First-principles data

Q: What does r2SCAN with HSE06 band edges give for O vacancy in Ge(TeO3)2 (space group P21/c) (site 4e at 0.19 0.09 0.24) (remark: further charges may be stable)?
A: The number of singly occupied orbitals in the +2 charge state is 0.00, the number of singly occupied orbitals in the +1 charge state is 1 and the number of singly occupied orbitals in the 0 charge state is 0.00.

Task: estimate the r2SCAN with HSE06 band edges result for a fluorine substitutional on oxygen in α-quartz silicon dioxide (in the growth that favours it most).
Answer: formation energy (E_F = E_g/2) 1.06 eV